Calculated properties

[Meep, on r2SCAN] Sc2Cu5Al5 [Pmmm], gap: HSE06: two-pitch best-focus delta of the mask = 14.3 nm, image contrast of the mask's dense lines = 92.6 %
[harmonic phonons in HSE06 (with PBEsol+U's Born charges)] orthorhombic perovskite VScO₃: mean phonon wavenumber at the HSE06 level = 378 cm-1, E_ZPE from HSE06 phonons = 70.3 meV atom⁻¹, lowest phonon frequency at cell-doubling wavevectors (HSE06, negative if imaginary) = 75 cm-1, HSE06 maximum phonon frequency ω_max = 753 cm-1, one-dimensional root-mean-square displacement of vanadium at 0 K (HSE06) = 0.0362 Å, V mean force constant ⟨F⟩ from HSE06 = 343 N/m